DFT results

Compound	Case	Method	Remark	Energy change on moving the solute from a substitutional site in bulk CuAl2 to the most stable segregation site [eV]
Si substituting for Al at the (211) twin boundary in θ-CuAl2	one solute atom per 0.74 nm²	r²SCAN	not checked against measurements	-0.09